interstitial-type O defect near the boundary of non-crystalline HfO₂ on non-crystalline In₂O₃, inside the amorphous HfO₂ film, 3.0 Å off interface 2, 0 state bonded to 3 hafnium and 1 oxygen, -2 state bonded to 3 hafnium; TASK (remark: one site in one model; a metastable level in HSE06; the same calculation in HSE06 missed its lab check); thermodynamic charge-state transition energy (0/-1) measured from the valence band top of amorphous In₂O₃: 1.32 eV; thermodynamic charge-state transition energy (-1/-2) measured from the valence band top of amorphous In₂O₃: 0.91 eV